ordered Ge₀.₅Si₀.₅O₂ (space group Cmmm)
functional: PBEsol
lattice constant a: 6.066 Å
lattice constant b: 6.134 Å
lattice constant c: 2.783 Å
density: 5.283 g/cm³
mean distance to the nearest neighbour: 1.809 Å
shortest distance between two atoms: 1.798 Å

zinc-blende gallium mononitride (space group F-43m), silicon replacing gallium, 1 in every 16 substituted
functional: PBEsol
lattice constant a: 4.496 Å
mean distance from the doped site to its 4 nearest neighbours: 1.785 Å
change in volume per atom: -0.186 %

ScGaAlN₃ (space group Imm2)
functional: PBE
lattice constant a: 3.027 Å
lattice constant b: 4.387 Å
lattice constant c: 9.039 Å
density: 5.082 g/cm³
mean distance to the nearest neighbour: 2.085 Å
shortest distance between two atoms: 2.048 Å

ordered GaP₀.₅As₀.₅ (space group C2/m)
functional: PBEsol
lattice constant a: 13.18 Å
lattice constant b: 3.914 Å
lattice constant c: 6.781 Å
density: 4.727 g/cm³
mean distance to the nearest neighbour: 2.353 Å
β of the conventional cell: 99.87 °